Calculated properties

With r²SCAN+rVV10, we obtain for polar orthorhombic (Pca21) HfO2 with Gd on 6.25% of the cation sites and compensating vacancies on 1.56% of the O sites ((111) film at +2% biaxial strain, one quasi-random Hf30Gd2O63 cell) a Born effective charge Z* of Gd (average) of 4.01 e, a Born effective charge Z* of Hf (average) of 5.17 e and a Born effective charge Z* of O (average) of -2.59 e.

With r²SCAN+rVV10, we obtain for ZrO2 in the polar orthorhombic Pca2_1 structure with Gd replacing 3.12% and Sc replacing 3.12% of the cations, charge-balanced by vacancies on 1.56% of the O sites (unstressed, disorder represented by a single Zr30GdScO63 quasirandom cell) a Born effective charge Z* of Gd (average) of 4.06 e, a Born effective charge Z* of Zr (average) of 5.35 e, a Born effective charge Z* of Sc (average) of 3.85 e and a Born effective charge Z* of O (average) of -2.67 e.

Calculations on ZrO2 in the tetragonal P42/nmc structure with Gd replacing 6.25% of the cations, charge-balanced by vacancies on 1.56% of the O sites (in-plane cell vectors of the polar phase's (111) plane scaled by +2% biaxial strain, own orientation of lowest energy, one special quasi-random Zr30Gd2O63 cell) with r²SCAN+rVV10 (remark: the tetragonal cell is distorted, and is tetragonal only on average) yield a Born effective charge Z* of Gd (average) of 4.05 e, a Born effective charge Z* of Zr (average) of 5.36 e and a Born effective charge Z* of O (average) of -2.68 e.

Calculations on monoclinic (P21/c) HfO2 with Gd on 6.25% of cation sites and F on 3.12% of anion sites (unstressed, disorder represented by a single Hf30Gd2O62F2 quasirandom cell) with r²SCAN+rVV10 yield a Born effective charge Z* of Gd (average) of 3.99 e, a Born effective charge Z* of Hf (average) of 5.11 e, a Born effective charge Z* of O (average) of -2.55 e and a Born effective charge Z* of F (average) of -1.54 e.

Calculations on tetragonal (P42/nmc) ZrO2 with Gd on 6.25% of the cation sites and Nb on 6.25% of the cation sites (stress-free, one quasi-random Zr28Gd2Nb2O64 cell) with r²SCAN+rVV10 yield a Born effective charge Z* of Gd (average) of 4.10 e, a Born effective charge Z* of Zr (average) of 5.46 e, a Born effective charge Z* of Nb (average) of 6.09 e and a Born effective charge Z* of O (average) of -2.71 e.

With r²SCAN+rVV10, we obtain for (Gd, Nb)-codoped t-HfO2 (P42/nmc) with dopants on 3.12% and 3.12% of cation sites, respectively (unstressed, disorder represented by a single Hf30GdNbO64 quasirandom cell) a Born effective charge Z* of Gd (average) of 4.05 e, a Born effective charge Z* of Hf (average) of 5.29 e, a Born effective charge Z* of Nb (average) of 5.95 e and a Born effective charge Z* of O (average) of -2.63 e.